DFT results

- Be4 O7 S1 [F-43m]: DFT-r2SCAN density 3.175 g/cm3, mean distance to the closest neighbouring atom 1.594 Å, unit cell dimension a 7.222 Å, average distance from the S site to its 6 nearest neighbors 1.699 Å
- Ga3 La1 [Pmmn]: DFT-r2SCAN density 6.681 g/cm3, mean distance to the closest neighbouring atom 2.825 Å, unit cell dimension a 4.485 Å, b-axis length 6.372 Å, c 6.055 Å, avg. 1NN shell distance (Ga site) 2.959 Å
- Cd6S4TeSe [Cm]: DFT-r2SCAN density 5.096 g/cm3, mean distance to the closest neighbouring atom 2.579 Å, unit cell dimension a 7.386 Å, b-axis length 12.81 Å, c 6.951 Å, lattice angle β of the conventional cell 90.00 degrees
- Ag1 Cu3 [Pmmm]: DFT-r2SCAN density 9.532 g/cm3, mean distance to the closest neighbouring atom 2.539 Å, unit cell dimension a 2.710 Å, b-axis length 3.494 Å, c 5.493 Å, average distance from the Ag site to its 12 nearest neighbors 2.694 Å
- Mg2PSb3 [Cmc21]: DFT-r2SCAN density 3.947 g/cm3, mean distance to the closest neighbouring atom 2.619 Å, unit cell dimension a 13.56 Å, b-axis length 7.678 Å, c 7.191 Å, avg. 1NN shell distance (Sb site) 2.555 Å
- Al2 As2 Ga2 Se1 Sn1 [C2]: DFT-HSE06 density 4.500 g/cm3, mean distance to the closest neighbouring atom 2.501 Å, unit cell dimension a 13.08 Å, b-axis length 5.822 Å, c 5.823 Å, lattice angle β of the conventional cell 115.8 degrees
- Hf1 S5 Se3 Sn3 [R3m]: DFT-HSE06 density 5.175 g/cm3, mean distance to the closest neighbouring atom 2.585 Å, unit cell dimension a 7.491 Å, c 18.46 Å, average distance from the Hf site to its 6 nearest neighbors 2.634 Å
- ordered Sn0.125Si0.875 [R3]: DFT-r2SCAN density 3.320 g/cm3, mean distance to the closest neighbouring atom 2.371 Å, unit cell dimension a 9.697 Å, c 5.810 Å, average distance from the Sn site to its 4 nearest neighbors 2.602 Å